DFT results

When Hg2ZnO3 in Cmc21 is calculated with DFT-r2SCAN, the electron occupation of the 5d subshell per mercury atom is 9.9, the occupied Hg 5d band center relative to the Fermi level is -5.40 eV, the electron occupation of the 3d subshell per zinc atom is 9.9, the occupied Zn 3d band center relative to the Fermi level is -4.67 eV, the electron occupation of the 2p subshell per oxygen atom is 5.2 and the occupied O 2p band center relative to the Fermi level is -2.88 eV.
We ran r2SCAN+rVV10 on tetragonal Ba2CdS2I2 in I4/mmm and found that its electron occupation of the 5p subshell per iodine atom is 5.7 and its DOS-weighted average of E − E_VBM over occupied I 5p states is -3.30 eV.
When monoclinic Ca3Cu2Au4 in C2/m is calculated with DFT-r2SCAN, the electron occupation of the 3d subshell per copper atom is 9.8, the occupied Cu 3d band center relative to the Fermi level is -2.56 eV, the electron occupation of the 5d subshell per gold atom is 9.8 and the occupied Au 5d band center relative to the Fermi level is -4.80 eV.
We ran DFT-r2SCAN on tetragonal Pt9AgSn2 in P4/mmm and found that its electron occupation of the 5d subshell per platinum atom is 9.0, its occupied Pt 5d band center relative to the Fermi level is -3.19 eV, its electron occupation of the 4d subshell per silver atom is 9.8, its occupied Ag 4d band center relative to the Fermi level is -4.20 eV, its electron occupation of the 5s subshell per tin atom is 1.4 and its occupied Sn 5s band center relative to the Fermi level is -8.12 eV.